DFT results

We ran r2SCAN on ordered Mg$_{0.75}$Hg$_{0.25}$Te [P$\bar{4}$3m] and found that its ΔH$_{f}$ is -0.84 eV atom⁻¹.
When CdP2 [P63/mmc] (no spin) is calculated with optB86b-vdW, the ΔH$_{f}$ is 0.08 eV atom⁻¹.
When BaAg$_{4}$Al$_{6}$ intermetallic [P$\bar{6}$m2] is calculated with r2SCAN, the ΔH$_{f}$ is -0.16 eV atom⁻¹.
When La$_{3}$Mg$_{7}$Ir$_{4}$ intermetallic [C2/m] is calculated with r2SCAN, the ΔH$_{f}$ is -0.49 eV atom⁻¹.
When AgC$_{2}$O$_{2}$ [P2$_{1}$/c] is calculated with r2SCAN+rVV10, the ΔH$_{f}$ is -0.40 eV atom⁻¹.
We ran r2SCAN on SiO$_{2}$ [I$\bar{4}$2d] and found that its ΔH$_{f}$ is -3.02 eV atom⁻¹. Measurements on SiO2 (alpha, P3121) find a formation enthalpy of -910.94 kJ/mol (298 K).
When Tl$_{2}$SeBr$_{2}$Cl$_{4}$ [I4/m] is calculated with HSEsol, the ΔH$_{f}$ is -0.63 eV atom⁻¹.
We ran r2SCAN on monazite-type CaSeO$_{4}$ [P2$_{1}$/c] and found that its ΔH$_{f}$ is -1.81 eV atom⁻¹. In experiments on CaSeO4 (phase not stated), the formation enthalpy is -265.25 kcal/mol (298 K).